DFT results

r²SCAN+rVV10 run on Ti3Ru3Ni2Al2 (Amm2), (010) surface, 4.1 Å film finished: calculated band gap = 0.00 eV
DFT (PBEsol) run on ScCuO₂, (11-20) surface slab, around 10 angstroms thick, outermost scandium swapped out for aluminum finished: electron affinity = 3.05 eV
hybrid DFT (HSE06) run on FeCo₃Ni₂ (C2/m), (100) surface, film thickness 10.4 Å (remark: doubtful: the run may have ended in a false, metastable or unconverged electronic or spin state) finished: work function = 3.95 eV
r²SCAN+SOC run on Mg₂InBi (P4/mmm), point defect Sb_Bi, 1 of 8 replaced finished: density of states within about 0.4 eV of the Fermi level = 0.356 states/eV per atom
r²SCAN+D3(BJ) run on Ca₄MgIn₃ (R-3m), point defect Si_In (14-fold site), 1 of 12 replaced finished: substitution energy = 0.51 eV
DFT (PBEsol) run on TaRhAl₂ (P4/mmm), (110) surface, film thickness 16.5 Å finished: density of states within about 0.2 eV of the Fermi level = 0.451 states/eV per atom
TM run on TiCu2Al (Fm-3m), Mn substituting for Al, 1 in 8 (remark: doubtful: it includes the strain energy of another functional's geometry) finished: substitution energy = 1.28 eV
rVV10 run on HfSbSe4 (C2/m) finished: density of states within about 0.2 eV of the Fermi level = 0.458 states/eV per atom, shear modulus (Hill average) = 15.80 GPa, Young's modulus (Hill average) = 41.20 GPa, Poisson's ratio (Hill average) = 0.304
HISS+SOC run on MoSSe (Pnnm), sheet, 2 layers finished: calculated smallest direct gap = 2.037 eV, hole mass (harmonic mean over directions) = 1.256 m_e
hybrid DFT (HSE06) run on Mn3Rh2Pt (P-3m1) finished: density of states within about 0.4 eV of the Fermi level = 0.353 states/eV per atom, spin polarisation near the Fermi level = 6.14 %, largest spin moment on one atom = 4.213 μB
MACE-MPA-0 (machine-learned potential) run on WPd₄ (I4/m) finished: energy of formation = -0.10 eV/atom
PET-OMAD-S (machine-learned potential) run on ScNbGe (P4/nmm), (001) surface, film thickness 14.8 Å finished: surface energy = 0.99 J/m2